LAK ΔSCF on r²SCAN geometries run on amorphous indium gallium zinc oxide with an atomic ratio of In:Ga:Zn = 10:1:1, O atom (neighbours In at 2.04 Å (which has 4 O), In at 2.07 Å (5 O), In at 2.15 Å (5 O); 2.58 Å from the defect) at an O vacancy holding one H (charge +1; as H on metal; the missing O was bonded to 3 In; nearest metals In at 2.0 Å, In at 2.3 Å, In at 2.4 Å, In at 3.1 Å and In at 3.6 Å) (remark: not checked against measurements; a learned potential made the glass; without the cell's charged background, about 0.2 eV higher per unit of positive charge) finished: core-level O 1s binding-energy shift (relative to its element's mean in the defect-free film) = 0.49 eV